Calculated properties

Compound & Case & Method & Remark & Binding energy relative to the solute's most stable bulk Mo site, negative when bound [eV] \\
\hline
interstitial O at the asymmetric 35.4° grain boundary (1 -4 1)/(-11 -4 5) (Σ27) in bcc Mo & site ranked 3 of 87 from the most stable by a learned potential, 0.79 solute atoms per nm² & DFT (PBEsol) & not checked against measurements & -2.49 \\